DFT results

Compound	Space group	System	Theory	Remark	Result
zincblende AlP	F-43m	substitutional Pb on the Al site, 1-in-16 replacement	r²SCAN	-	maximum site-projected spin moment 0.085 μB
D022 VNi3	I4/mmm	(100) surface, 5.3 Å film	MEAM (force field)	-	surface energy 2.1 J m⁻²
ordered Ge0.75Si0.25O2	C2/m	-	HSE03	-	computed electronic band gap 4.0 eV
YSi2	P6/mmm	Ge substituting for Si, 25% Ge	GGA-PBEsol	-	electronic DOS in a window of about ±0.4 eV centered on the Fermi energy 0.504 states/eV per atom
In4Al4AsP3Bi4	Imm2	-	PET-OMat-S (machine-learned potential)	-	V/N 30 Å³ per atom
GeSe	-	substitutional Cu on the Ge site in a sheet, 1-in-16 replacement	revPBE	-	work function 4.6 eV
TiTaC2	R-3m	(11-20) surface, 7.7 Å film	MACE-MPA-0 (machine-learned potential)	-	surface energy 3.1 J m⁻²
NiTiCl6	R3	2D sheet, layer number N = 1	GGA-PBEsol	doubtful	electron effective mass 5.22 m_e